Computed values

When Sc6ZnTe2 (scandium zinc telluride) in P-62m (gap: HSE06, wavelength: 248, period: 100, width: 30, height: 150) is calculated with Meep, on r2SCAN, the polarization extinction ratio (PER) of the wire grid at 248 nm is 31.9 dB and the WGP transmission T (λ = 248 nm) is 44 %.

We ran Meep, on r2SCAN on intermetallic Ti4WIr3 in I4/mmm and found that its polarization extinction ratio (PER) of the wire grid at 248 nm is 32.7 dB and its WGP transmission T (λ = 248 nm) is 54 %.

When Co3Al2B2 (cobalt aluminum boride) in Cmmm is calculated with Meep, on r2SCAN, the polarization extinction ratio (PER) of the wire grid at 248 nm is 45.9 dB and the WGP transmission T (λ = 248 nm) is 41 %.

We ran Meep, on r2SCAN with the gap of HSE06 on Sc4C3 (scandium carbide) in I-43d and found that its polarization extinction ratio (PER) of the wire grid at 248 nm is 38.4 dB and its WGP transmission T (λ = 248 nm) is 43 %.

We ran Meep, on r2SCAN on TaNiB2 in Pnma and found that its polarization extinction ratio (PER) of the wire grid at 248 nm is 34.6 dB and its WGP transmission T (λ = 248 nm) is 44 %.

We ran Meep, on r2SCAN on ScMnGe (scandium manganese germanide) in P-62m and found that its polarization extinction ratio (PER) of the wire grid at 248 nm is 31.5 dB and its WGP transmission T (λ = 248 nm) is 44 %.

We ran Meep, on r2SCAN on intermetallic GaSn2Bi in I-42d and found that its polarization extinction ratio (PER) of the wire grid at 248 nm is 23.2 dB and its WGP transmission T (λ = 248 nm) is 52 %.

When InSb4Te7 in P-3m1 is calculated with Meep, on r2SCAN+rVV10, the polarization extinction ratio (PER) of the wire grid at 248 nm is 11.2 dB and the WGP transmission T (λ = 248 nm) is 38 %.

We ran Meep, on r2SCAN on Heusler Co2FeIn in Fm-3m and found that its polarization extinction ratio (PER) of the wire grid at 248 nm is 25.8 dB and its WGP transmission T (λ = 248 nm) is 44 %.

When intermetallic LaNiHg in Cmcm is calculated with Meep, on r2SCAN, the polarization extinction ratio (PER) of the wire grid at 248 nm is 17.8 dB and the WGP transmission T (λ = 248 nm) is 44 %.

We ran Meep, on r2SCAN with the gap of HSE06 on Bi4Fe3ScO12 (bismuth iron scandium oxide) in C2 (gap: HSE06, wavelength: 248, period: 100, width: 30, height: 150) and found that its polarization extinction ratio (PER) of the wire grid at 248 nm is 18.9 dB and its WGP transmission T (λ = 248 nm) is 50 %.

When PdAsSe in P2_13 is calculated with Meep, on r2SCAN, the polarization extinction ratio (PER) of the wire grid at 248 nm is 22.5 dB and the WGP transmission T (λ = 248 nm) is 44 %.